Calculated properties

Formula; Symmetry; Functional; Remark; Result
Ba3ZrPb2O9 (barium zirconium lead oxide); P4/mmm; DFT-PBE; -; "crystal density 7.378 g/cm3; nearest-neighbor distance averaged over all atoms 2.314 angstrom; cell parameter a 4.305 angstrom; c-axis lattice parameter 12.89 angstrom; average Pb-site bond length (5 nearest neighbors) 2.159 angstrom"
intermetallic AlTaNbMo3; Cmm2; PET-OMat-S (machine-learned potential); without LO-TO splitting; highest Γ-point phonon frequency 338 cm-1